Calculated properties

compound; system; method; remark; BE(Mo 3d5/2) relative to the Fermi edge with single-line experimental calibration [eV]; Mo 3d5/2 BE shift from the substrate signal [eV]
clean Mo(110); "surface Mo atom (bonded to 10 Mo, and to N of the adsorbate; 0.2 Å above the adsorbate-free surface's top heavy atom; one of 3 alike) beside intact adsorbed Hf(NEtMe)4, at a coverage of 0.65/nm²"; PBEsol ΔSCF on r2SCAN+rVV10 geometries; its lab check passed, but had no case like this; 227.77; -0.13